Formula, Space group, System, Functional, Remark, Result
β-Si3N4, P63/m, "Ti on Si's site next to a vacancy of N, charge 0, spin 1/2, on the N site with 3 Si at a mean 1.73 Å, about Cs symmetry, nucleus: Si with 4 N at 1.71 to 1.74 Å, 3.17 Å from the atom with the most spin, mean of 2 alike", HSE06, -, Voronoi spin population of the atom 0.001 electrons; s-projected spin magnetization within the atom's PAW sphere 0.001 electrons
monoclinic HfO2, P21/c, "interstitial H next to interstitial N, net spin 1 μB at charge +1 and 0 μB at charge 0, in a metastable form at charge 0", DD-r²SCAN, one charge is never the lowest (negative U); the host also self-traps holes; such values missed their lab check, vertical emission energy for radiative capture of a hole by the defect in charge state 0 1.15 eV; vertical photoionisation energy for hole release from charge state +1 4.19 eV
adsorbed CH2NCH on Si-terminated tetragonal WSi2(112), -, -, RPBE//rev-vdW-DF2, the same calculation in rev-vdW-DF2 missed its lab check, "formation energy referenced to gas-phase CH4, NH3 and H2 3.25 eV"
intermediate in the gas-phase exchange of ligands between In(CH3)3 and Al(C2H5)3 to give In(C2H5)(CH3)2 and Al(C2H5)2(CH3), -, "in the singlet state, with the new bonds and those yet to be cleaved", ωB97M-V//ωB97X-D3(BJ), not checked against measurements, enthalpy at 298 K with respect to the infinitely separated reactants -62.1 kJ mol⁻¹
clean Cu(111), -, "reaction [C2H3O2]* + Hf(NMe2)4 → NMe2* + [C2H3O2]Hf(NMe2)3* (Hf(NMe2)4 = tetrakis(dimethylamido)hafnium) at a full inhibitor layer of acetic acid (bound by AcOH → C2H3O2* + ½ H2; 6.7 per nm²), less one molecule per cell,, simulation cell cross-section 1.48 nm²", r²SCAN+rVV10, not checked against measurements, "reaction energy to the adsorbed products, relative to the separated reactants -1.03 eV"
isolated neutral Si–Ca atom pair, -, "zero of energy at infinitely separated atoms, lowest electronic state obtained", scalar-relativistic ωB97M-V, not checked against measurements, energy relative to the separated atoms at R = 1.6 Å 7.049 eV; energy relative to the separated atoms at R = 1.8 Å 3.430 eV; energy relative to the separated atoms at R = 2 Å 1.695 eV; energy relative to the separated atoms at R = 2.2 Å 0.258 eV; energy relative to the separated atoms at R = 2.4 Å -0.728 eV
Al/Ir-terminated IrAl(110) with adsorbed CH3C(O)CHC(CH2)O, -, -, optB88-vdW//rev-vdW-DF2, the same calculation in rev-vdW-DF2 missed its lab check, "formation energy referenced to gas-phase CH4, H2O and H2 3.94 eV"
aqueous-phase Si–O bond scission in the SiO2 cluster model Si(OH)2F-OSiH3 by HO2⁻ without O–O cleavage in the anion, -, "3 additional explicit H₂O, etchant at 1 mol L⁻¹, associative reaction path", ωB97M-V/SMD//B3LYP-D4, this method missed its lab check; the change with temperature is unreliable, ΔG‡ at 80 °C (maximum rise in G from the reactants or any prior minimum) 68.0 kJ mol⁻¹; decadic logarithm of the Eyring–Polanyi rate per bond in s⁻¹ at 80 °C with etchant at 1 mol dm⁻³ 2.8
F-atom loss on electron ionization of gaseous CF4 (products: CF3⁺ + F + 2 e⁻), -, -, r²SCAN-D4//ωB97X-D3(BJ), -, 0 K thermochemical threshold energy 14.51 eV
amorphous phase of In-Ga-Zn-O with 10:1:1 cation stoichiometry, -, "In atom (bonded to 5 O; 2.57 Å from the defect) at interstitial H (charge -1; as a hydroxyl; nearest metals In at 2.4 Å, In at 2.5 Å, In at 2.6 Å, In at 2.7 Å and In at 2.9 Å)", r²SCAN, "such values missed their lab check, which had only other elements; a learned potential made the glass; the structure isn't a minimum in HSE06; it may ionize in a larger cell; metals trap two of the electrons, and in HSE06 such forms are almost never as stable as charge +1; includes a lasting rearrangement of the glass", C_Q(¹¹⁵In) 230 MHz; η (EFG) 0.71
the gas-phase dissociative ionization e⁻ + GeCl2(OiPr) → GeCl2⁺ + OiPr + 2 e⁻, -, -, r²SCAN-D4//ωB97X-D3(BJ), not checked against measurements, 0 K thermochemical threshold energy 11.80 eV
wurtzite GaN with Mg on 33.3% of the cation sites and Ta on 16.7% of the cation sites, -, "stress-free, one quasi-random Ga24Mg16Ta8N48 cell, single domain", r²SCAN+rVV10, not checked against measurements, C11 261 GPa; C12 120 GPa; C13 100 GPa; C33 200 GPa; C44 75 GPa
bare Ru(0001), -, "reaction Ru(chd)(CO)3 → Ru(chd)(CO)2* + CO* (Ru(chd)(CO)3 = tricarbonyl(1,3-cyclohexadiene)ruthenium) at a full inhibitor layer of aniline (bound by aniline → C6H6N* + ½ H2; 1.9 per nm²), less one molecule per cell,, 1.57 nm² cell", r²SCAN+rVV10, -, Bader charge on the reacting C atom in the transition state 0.54 e
α-cristobalite SiO2(101) with 4.9 single silanols per nm², -, "band of the symmetric C-H stretch of CH3 bonded to C (3 modes per cell) at the reacting site after the step O-H* + Hf(NEtMe)4 → O-Hf(NEtMe)3* + HNEtMe, 1.6 nm² cell", rev-vdW-DF2, not checked against measurements; the product may have lower forms, out-of-plane IR intensity per cell 3.2 km/mol
h-BN, P6_3/mmc, "B on the N site paired with an interstitial H atom, at the measured lattice, charge -1, Cs symmetry, local vibrational mode: the only one, mainly a stretch of B-H", r²SCAN, -, single-mode anharmonic fundamental ν_01 2449 cm⁻¹; first-overtone band position including anharmonicity 4832 cm⁻¹; anharmonic fundamental ν_01 after H → D isotopic substitution 1825 cm⁻¹; anharmonic isotopic frequency ratio ν_H/ν_D 1.342; (ν_anh − ν_harm)/ν_harm -2.7 %
surface-bound AlH2Cl on aluminum-terminated RuAl(100), -, -, RPBE//rev-vdW-DF2, the same calculation in rev-vdW-DF2 missed its lab check on binding energies, free energy of adsorption with harmonic vibrational contributions at 200 °C and 10 Pa -0.60 eV; free energy of adsorption with harmonic vibrational contributions at 300 °C and 10 Pa -0.33 eV; free energy of adsorption with harmonic vibrational contributions at 400 °C and 10 Pa -0.07 eV